Computed values

Calculations on rhombohedral ordered PbSn₀.₅Si₀.₅O₃ (R3̄) with SevenNet-0 (machine-learned potential) yield a bulk modulus B of 177 GPa.
With PBE+D3(BJ), we obtain for In2AlAs2Sb (P3m1) a bulk modulus B of 53 GPa.
Calculations on trigonal CrMoCN (P3m1) with PET-OMat-S (machine-learned potential) yield a bulk modulus B of 302 GPa.
With PET-OMat-S (machine-learned potential), we obtain for monoclinic CsGeBr₂Cl (Cm) a bulk modulus B of 8 GPa.
With DFT (PBE), we obtain for tetragonal ordered NaTa₀.₅Nb₀.₅O₃ (P4/m) a bulk modulus B of 135 GPa.
With DFT-LDA, we obtain for tetragonal ordered ZnSi₀.₅Ge₀.₅P₂ (I4̄) a bulk modulus B of 93 GPa.
With SevenNet-0 (machine-learned potential), we obtain for rhombohedral AuFeSe₂ (R3m) a bulk modulus B of 36 GPa.
Calculations on orthorhombic YSc₂N₃ (Immm) with DFT (PBEsol) yield a bulk modulus B of 194 GPa.
Calculations on cubic ordered RbCd₀.₅Hg₀.₅F₃ (Fm3̄m) with SevenNet-0 (machine-learned potential) yield a bulk modulus B of 51 GPa.
Calculations on Be4CuZn (F-43m) with DFT (PBE) yield a bulk modulus B of 125 GPa.
Calculations on tetragonal Sn₂Si₅C (P4̄2m) with DFT (PBEsol) yield a bulk modulus B of 85 GPa.
Calculations on rhombohedral ordered In₀.₅Ga₀.₅S₀.₅Se₀.₅ (R3m) with SevenNet-0+D3(BJ) (machine-learned potential) yield a bulk modulus B of 30 GPa.
With DFT (PBE), we obtain for Ti6CN5 (Cmmm) a bulk modulus B of 274 GPa.
Calculations on CdHg3Te4 (P-43m) with PET-OMAD-S (machine-learned potential) yield a bulk modulus B of 38 GPa.
Calculations on monoclinic ordered Ta₀.₅Nb₀.₅Ga₃ (C2/m) with DFT (PBE) yield a bulk modulus B of 128 GPa.
With DFT (PBE), we obtain for orthorhombic Li₂Ag₂SO (Immm) a bulk modulus B of 46 GPa.
With MACE-MPA-0 (machine-learned potential), we obtain for trigonal ordered Sn₀.₂₅Si₀.₇₅ (P3m1) a bulk modulus B of 70 GPa.
Calculations on trigonal PbSiC₂ (P3m1) with r2SCAN meta-GGA yield a bulk modulus B of 147 GPa.
Calculations on rhombohedral PbCdSeTe (R3m) with DFT-LDA yield a bulk modulus B of 61 GPa.
Calculations on rhombohedral ordered In₀.₅Al₀.₅GaO₃ (R3) with MACE-MPA-0 (machine-learned potential) yield a bulk modulus B of 186 GPa.
Calculations on Cd2Zn2Se3S (Fmm2) with Stillinger-Weber (force field) yield a bulk modulus B of 65 GPa.
Calculations on tetragonal In₃PAs₂ (I4̄m2) with DFT (PBEsol) yield a bulk modulus B of 59 GPa.
Calculations on rhombohedral Hf₃Ti₂CN₄ (R3m) with MACE-MPA-0 (machine-learned potential) yield a bulk modulus B of 269 GPa.
Calculations on hexagonal TiSiC₂ (P6₃mc) with MACE-MPA-0 (machine-learned potential) yield a bulk modulus B of 135 GPa.